crystal; space group; system; theory; remark; result
BaTl2Mo2O8; R-3m; -; DFT (LDA); -; theoretical electronic band gap 3.77 eV
VCoNi; Imm2; -; DFT (r2SCAN); -; density of states within about 0.4 eV of the Fermi energy 1.179 states/eV per atom
SnCd2S2Se; No. 156; -; PET-OMat-S (machine-learned potential); -; minimum optical phonon frequency ω_min at the Γ point (imaginary modes negative) 22.80 1/cm
Sn3GeSi2; No. 156; -; DFT (LDA); -; theoretical energy gap between occupied and unoccupied states 0.000 eV
MoIr2Co; Amm2; Pt substituting for Ir (site 2 of 3), 1 in 16; r2SCAN+rVV10; -; "density of states within about 0.4 eV of the Fermi energy 0.587 states/eV per atom; spin polarization near the Fermi level 12.69 %; net spin magnetisation per cell 10.72 μ_B; largest single-site spin moment (m_max) 1.593 μ_B"
(010) Ni4La3Si2 surface; No. 12; 4.0 Å thick layer; HSE12; doubtful: it includes the strain energy of another functional's geometry; surface energy γ 1.24 J m⁻²
(001) FeSeS surface; No. 198; 8.3 Å thick layer; hybrid DFT (HSE06); -; VBM depth below vacuum 5.88 eV
AlLaOSe2; No. 12; -; DFT (PBEsol); -; average distance from La to its 3 nearest neighbors 2.444 angstrom